First-principles data

Formula, Case, Method, Remark, Vertical emission energy for radiative electron capture at charge state +2 [eV], "Vertical valence-band-to-defect transition energy, initial charge +2 [eV]"
gallium monoarsenide, "Si-for-As substitution neighboring an As vacancy defect, total magnetic moment 0 μB for q = +2 and 1 μB for q = +1", HSE06 hybrid DFT, one charge is never the lowest (negative U); such energies were too low in their lab check, 0.55, 0.80